## rhombohedral LaAlO3 (R-3c, no. 167), Al-site Ti (TiAl), net spin 0 μB at charge +1 and 1 μB at charge 0
DFT-r2SCAN results
remark: such values missed their lab check
emission width at 0 K (hole capture at charge 0): 0.52 eV

## bare AlN(10-10), ordered monolayer of the thiol C7H8S (R-SH → RS* + H*, R = benzyl, H* on a surface anion), 3.24 molecules per nm², 1 per cell
optB88-vdW on rev-vdW-DF2 geometries results
remark: this kind of calculation missed its lab check; such changes were mostly too negative
change in work function on coating (the step in the vacuum level, with no band bending): -0.73 eV

## amorphous In-Ga-Zn oxide (In:Ga:Zn = 1:3:6), Zn atom (bonded to 4 O and 1 H; to 4 O without the defect; 1.85 Å from the defect) at an O vacancy holding one H (charge +1; as H on metal; the missing O was bonded to 2 Ga and 2 Zn; nearest metals Zn at 1.8 Å, Ga at 1.9 Å, Ga at 2.4 Å, Zn at 2.4 Å and Ga at 3.5 Å)
HSE06 on r2SCAN geometries results
remark: such values missed their lab check; a learned potential made the glass
quadrupole coupling C_Q of ⁶⁷Zn: -17.2 MHz

## Ti2CN (I41/amd), F trapped at a vacancy of C, F next to 6 Ti, one N atom moved from its own site to a site of C
PBEsol on rescaled r2SCAN geometries results
remark: not checked against measurements; the lowest interstitial has a host atom off its site, which may take a high barrier to reach; in the undisturbed crystal it would dissolve less, bind to vacancies much more strongly and perhaps move faster; the lone vacancy reconstructs, with one N atom moved from its own site to a site of C
binding energy of interstitial F to the vacancy (positive if they attract, without zero-point energy): 4.43 eV
binding energy of interstitial F to the vacancy (positive if they attract, with zero-point energy from r2SCAN): 4.44 eV